We ran DFT (PBEsol) on alpha-quartz SiO2 [P3121] and found that its ΔE (vs. P41212 phase) is 1.49 meV/atom.

When SnF2 [Fm-3m, cubic] is calculated with WC (remark: doubtful: it includes the strain energy of another functional's geometry), the ΔE (vs. P41212 phase) is 62.55 meV/atom.

We ran PET-OMat-S (machine-learned potential) on CO2 [P42/mnm, tetragonal] and found that its ΔE (vs. P41212 phase) is 900.5 meV/atom.